DFT results

a-HfO<sub>2</sub> with a surface OH coverage of 6.7 per nm², reaction Hf(NMe2)4 → HfC8H24N4(H)* (in which the surface's O-H bond parts, with what it took from the surface in brackets; Hf(NMe2)4 = tetrakis(dimethylamido)hafnium) at a full inhibitor layer of trimethoxy(phenyl)silane (bound by SiPh(OMe)3 + H* → SiC8H11O2* + CH4O; 2.5 per nm²), lateral cell area: 1.19 nm² by HSE06-D3(BJ)//r²SCAN+rVV10 (remark: not checked against measurements; a surface atom is drawn up, over an unknown barrier; an unconfirmed saddle; one patch of a glass that a learned potential made) => transition-state level, with the zero of energy at the separated reactants 0.91 eV, activation energy from the adsorbed state 1.78 eV, inhibitor-induced shift in transition-state energy (inhibited minus uninhibited surface, each at its best site) 3.38 eV
a-SiO<sub>2</sub> with a surface OH coverage of 4.1 per nm², reaction O-H* + MoCp2H2 → O-MoH(C5H5)2* + H2 (MoCp2H2 = bis(cyclopentadienyl)dihydridomolybdenum), lateral cell area: 1.45 nm² by ωB97M-V//r²SCAN+rVV10 (remark: r2SCAN+rVV10 missed its lab check on barriers; a higher saddle may lie on the way; one patch of a glass that a learned potential made; the reference surface relaxed to a lower form; the slab has a lower form; the surface rearranged as it relaxed) => transition-state level, with the zero of energy at the separated reactants 0.20 eV
amorphous MoO<sub>3</sub> surface bearing 4.1 OH groups per square nanometer, a model of the native oxide on Mo metal, reaction MoCl5 → MoCl4* + Cl* at a full inhibitor layer of aniline (bound by aniline + OH* → C6H6N* + H2O; 2.7 per nm²), less one molecule per cell,, lateral cell area: 1.46 nm² by r²SCAN+rVV10 (remark: not checked against measurements; a structure isn't fully relaxed; from a constrained structure, not a true saddle; one patch of a glass that a learned potential made) => transition-state level, with the zero of energy at the separated reactants -0.70 eV, activation energy from the adsorbed state 1.17 eV, inhibitor-induced shift in transition-state energy (inhibited minus uninhibited surface, each at its best site) 0.07 eV
MgSiO<sub>3</sub> glass, reaction Si-O + H2O → Si-OH + H-O of one molecule with one Si-O bond, lowest value found among bonds of this type by r²SCAN+rVV10 (remark: barely checked against measurements; a learned potential made the glass; probably about 0.2 eV too low, to judge by coupled cluster on molecules; the search is unsure in glasses with a metal; the attacked bond doesn't fully break) => ΔE‡ (relative to the separated gas molecule and glass) -0.11 eV
bare Ru(0001), reaction Hf(NEtMe)4 → C12H31HfN4* + H* (by C-H scission; Hf(NEtMe)4 = tetrakis(ethylmethylamido)hafnium) at a full inhibitor layer of 3-hexyne (bound by hexyne → C6H9* + ½ H2; 3.2 per nm²), less one molecule per cell,, 1.57 nm² cell by rev-vdW-DF2//r²SCAN+rVV10 (remark: not checked against measurements; an unconfirmed saddle) => transition-state level, with the zero of energy at the separated reactants 0.41 eV, activation energy from the adsorbed state 1.04 eV, inhibitor-induced shift in transition-state energy (inhibited minus uninhibited surface, each at its best site) 3.12 eV
TiN(100) (clean surface), reaction [C2H2N3]* + Ru(tmm)(CO)3 → [C2H2N3]Ru(tmm)(CO)2* + CO (Ru(tmm)(CO)3 = tricarbonyl(trimethylenemethane)ruthenium) at a full inhibitor layer of 1,2,4-triazole (bound by triazole → C2H2N3* + ½ H2; 5.6 per nm²), lateral cell area: 1.78 nm² by optB88-vdW//r²SCAN+rVV10 (remark: not checked against measurements; its electronic state is in doubt) => transition-state level, with the zero of energy at the separated reactants 0.41 eV, activation energy from the adsorbed state 1.15 eV
Cu(111) (clean surface), reaction [CHO2]* + HfCl4 → Cl* + [CHO2]HfCl3* at a full inhibitor layer of HCOOH (bound by HCOOH → CHO2* + ½ H2; 6.7 per nm²), lateral cell area: 1.48 nm² by r²SCAN+rVV10 (remark: not checked against measurements) => transition-state level, with the zero of energy at the separated reactants -1.71 eV, activation energy from the adsorbed state 0.06 eV, reaction energy before product desorption, relative to the separated reactants -2.23 eV
amorphous Si3N4 with 4.3 NH2 and 4.3 NH per nm², reaction N-H* + Ru(EtCp)(dmpd) → N-Ru(EtCp)* + Hdmpd (Ru(EtCp)(dmpd) = (2,4-dimethylpentadienyl)(ethylcyclopentadienyl)ruthenium) at a full inhibitor layer of acetylacetone (enol) (bound by Hacac + NH2* → C5H7O2* + NH3; 3.4 per nm²), less one molecule per cell,, 1.16 nm² cell by optB88-vdW//r²SCAN+rVV10 (remark: not checked against measurements; a higher saddle may lie on the way; from a constrained structure, not a true saddle; its edge-sharing tetrahedra may be unusually reactive; one patch of a glass that a learned potential made; the constraint may raise the top; the slab has a lower form) => transition-state level, with the zero of energy at the separated reactants 1.66 eV, inhibitor-induced shift in transition-state energy (inhibited minus uninhibited surface, each at its best site) 1.60 eV